Simulation summary

When Dy2RhGa3 (No. 8) is calculated with DFT (r2SCAN), the superconducting gap variation across the Fermi surface (r2SCAN, SOC-corrected where applicable) is 29 %, the intrinsic London penetration depth from r²SCAN, with any correction for spin-orbit coupling is 64 nm, the ξ0 (clean limit, r2SCAN + any SOC correction) is 187 nm, the twice the first moment of the Eliashberg function α²F(ω) is 102 meV² and the r2SCAN logarithmically averaged phonon energy ħω_log, with the spin-orbit coupling correction if any is 10.7 meV.

When La7Pd3 (No. 186) is calculated with DFT (r2SCAN), the superconducting gap variation across the Fermi surface (r2SCAN, SOC-corrected where applicable) is 16 %, the intrinsic London penetration depth from r²SCAN, with any correction for spin-orbit coupling is 143 nm, the ξ0 (clean limit, r2SCAN + any SOC correction) is 51 nm, the twice the first moment of the Eliashberg function α²F(ω) is 52.9 meV² and the r2SCAN logarithmically averaged phonon energy ħω_log, with the spin-orbit coupling correction if any is 6.9 meV.

When ScZr4N4 (No. 87) is calculated with DFT (r2SCAN), the superconducting gap variation across the Fermi surface (r2SCAN, SOC-corrected where applicable) is 87 %, the intrinsic London penetration depth from r²SCAN, with any correction for spin-orbit coupling is 62 nm, the ξ0 (clean limit, r2SCAN + any SOC correction) is 34 nm, the λep⟨(ħω)²⟩ in r²SCAN, including any correction for spin–orbit coupling is 1258 meV² and the r2SCAN logarithmically averaged phonon energy ħω_log, with the spin-orbit coupling correction if any is 34.1 meV.

When Sc5AsSe4 (Immm) is calculated with DFT (r2SCAN), the superconducting gap variation across the Fermi surface (r2SCAN, SOC-corrected where applicable) is 64 %, the intrinsic London penetration depth from r²SCAN, with any correction for spin-orbit coupling is 48 nm, the ξ0 (clean limit, r2SCAN + any SOC correction) is 168 nm, the λep⟨(ħω)²⟩ in r²SCAN, including any correction for spin–orbit coupling is 192 meV² and the logarithmically averaged phonon energy ħω_log is 15.4 meV.

We ran DFT (r2SCAN) on Zr2CN (No. 166) and found that its superconducting gap variation across the Fermi surface (r2SCAN, SOC-corrected where applicable) is 31 %, its intrinsic London penetration depth from r²SCAN, with any correction for spin-orbit coupling is 37 nm, its ξ0 (clean limit, r2SCAN + any SOC correction) is 354 nm, its λep⟨(ħω)²⟩ in r²SCAN, including any correction for spin–orbit coupling is 1074 meV² and its logarithmically averaged phonon energy ħω_log is 38.2 meV.

We ran DFT (r2SCAN) on Sc2In2N (R-3m) and found that its superconducting gap variation across the Fermi surface (r2SCAN, SOC-corrected where applicable) is 98 %, its intrinsic London penetration depth from r²SCAN, with any correction for spin-orbit coupling is 47 nm, its ξ0 (clean limit, r2SCAN + any SOC correction) is 670 nm, its λep⟨(ħω)²⟩ in r²SCAN, including any correction for spin–orbit coupling is 373 meV² and its logarithmically averaged phonon energy ħω_log is 17.4 meV.

We ran DFT (r2SCAN) on Ti2BN (No. 63) and found that its superconducting gap variation across the Fermi surface (r2SCAN, SOC-corrected where applicable) is 251 %, its intrinsic London penetration depth from r²SCAN, with any correction for spin-orbit coupling is 61 nm, its clean-limit coherence length is 1173 nm, its λep⟨(ħω)²⟩ in r²SCAN, including any correction for spin–orbit coupling is 760 meV² and its r2SCAN logarithmically averaged phonon energy ħω_log, with the spin-orbit coupling correction if any is 34.9 meV.

When Sr3Ni4Cu2P6 (No. 71) is calculated with DFT (r2SCAN), the superconducting gap variation across the Fermi surface (r2SCAN, SOC-corrected where applicable) is 55 %, the intrinsic London penetration depth is 65 nm, the ξ0 (clean limit, r2SCAN + any SOC correction) is 278 nm, the λep⟨(ħω)²⟩ in r²SCAN, including any correction for spin–orbit coupling is 245 meV² and the r2SCAN logarithmically averaged phonon energy ħω_log, with the spin-orbit coupling correction if any is 16.2 meV.

We ran DFT (r2SCAN) on Sc3AlN2 (P63/mmc) and found that its superconducting gap variation across the Fermi surface (r2SCAN, SOC-corrected where applicable) is 233 %, its intrinsic London penetration depth is 61 nm, its ξ0 (clean limit, r2SCAN + any SOC correction) is 433 nm, its λep⟨(ħω)²⟩ in r²SCAN, including any correction for spin–orbit coupling is 396 meV² and its r2SCAN logarithmically averaged phonon energy ħω_log, with the spin-orbit coupling correction if any is 19.1 meV.

We ran DFT (r2SCAN) on YB2C2 (No. 127) and found that its superconducting gap variation across the Fermi surface (r2SCAN, SOC-corrected where applicable) is 31 %, its intrinsic London penetration depth from r²SCAN, with any correction for spin-orbit coupling is 46 nm, its ξ0 (clean limit, r2SCAN + any SOC correction) is 262 nm, its λep⟨(ħω)²⟩ in r²SCAN, including any correction for spin–orbit coupling is 1471 meV² and its r2SCAN logarithmically averaged phonon energy ħω_log, with the spin-orbit coupling correction if any is 39.0 meV.

When Sc3CuO (Cmcm) is calculated with DFT (r2SCAN), the superconducting gap variation across the Fermi surface (r2SCAN, SOC-corrected where applicable) is 40 %, the intrinsic London penetration depth is 103 nm, the ξ0 (clean limit, r2SCAN + any SOC correction) is 106 nm, the λep⟨(ħω)²⟩ in r²SCAN, including any correction for spin–orbit coupling is 304 meV² and the r2SCAN logarithmically averaged phonon energy ħω_log, with the spin-orbit coupling correction if any is 20.1 meV.

We ran DFT (r2SCAN) on YMgGa3 (No. 63) and found that its superconducting gap variation across the Fermi surface (r2SCAN, SOC-corrected where applicable) is 36 %, its intrinsic London penetration depth from r²SCAN, with any correction for spin-orbit coupling is 55 nm, its ξ0 (clean limit, r2SCAN + any SOC correction) is 601 nm, its λep⟨(ħω)²⟩ in r²SCAN, including any correction for spin–orbit coupling is 122 meV², its r2SCAN logarithmically averaged phonon energy ħω_log, with the spin-orbit coupling correction if any is 12.3 meV and its superconducting thermodynamic critical field Bc at T = 0 K is 8 mT.

We ran DFT (r2SCAN) on Ti3GeN2 (No. 194) and found that its superconducting gap variation across the Fermi surface (r2SCAN, SOC-corrected where applicable) is 54 %, its intrinsic London penetration depth from r²SCAN, with any correction for spin-orbit coupling is 67 nm, its ξ0 (clean limit, r2SCAN + any SOC correction) is 108 nm, its λep⟨(ħω)²⟩ in r²SCAN, including any correction for spin–orbit coupling is 857 meV² and its r2SCAN logarithmically averaged phonon energy ħω_log, with the spin-orbit coupling correction if any is 31.3 meV.

When Zr3ZnO (No. 63) is calculated with DFT (r2SCAN), the superconducting gap variation across the Fermi surface (r2SCAN, SOC-corrected where applicable) is 30 %, the intrinsic London penetration depth from r²SCAN, with any correction for spin-orbit coupling is 70 nm, the ξ0 (clean limit, r2SCAN + any SOC correction) is 249 nm, the λep⟨(ħω)²⟩ in r²SCAN, including any correction for spin–orbit coupling is 229 meV² and the r2SCAN logarithmically averaged phonon energy ħω_log, with the spin-orbit coupling correction if any is 17.4 meV.

When Ba2Zn6Ge3 (No. 189) is calculated with DFT (r2SCAN), the superconducting gap variation across the Fermi surface (r2SCAN, SOC-corrected where applicable) is 39 %, the intrinsic London penetration depth from r²SCAN, with any correction for spin-orbit coupling is 96 nm, the ξ0 (clean limit, r2SCAN + any SOC correction) is 214 nm, the λep⟨(ħω)²⟩ in r²SCAN, including any correction for spin–orbit coupling is 80 meV², the r2SCAN logarithmically averaged phonon energy ħω_log, with the spin-orbit coupling correction if any is 8.7 meV and the superconducting thermodynamic critical field Bc at T = 0 K is 12 mT.

We ran DFT (r2SCAN) on Ti6O (No. 163) and found that its superconducting gap variation across the Fermi surface (r2SCAN, SOC-corrected where applicable) is 122 %, its intrinsic London penetration depth from r²SCAN, with any correction for spin-orbit coupling is 110 nm, its ξ0 (clean limit, r2SCAN + any SOC correction) is 228 nm, its λep⟨(ħω)²⟩ in r²SCAN, including any correction for spin–orbit coupling is 236 meV² and its r2SCAN logarithmically averaged phonon energy ħω_log, with the spin-orbit coupling correction if any is 16.4 meV.